CH3OH adsorbed on Ru(0001) precovered with 1.3 dmbd per nm², 1.59 nm² cell, dmbd: 2,3-dimethylbutadiene
functional: optB88-vdW//rev-vdW-DF2
remark: the same calculation in rev-vdW-DF2 missed its lab check on clean surfaces; the clean surface's cell may differ in width
change in adsorption energy from the clean surface (positive if weaker): 0.10 eV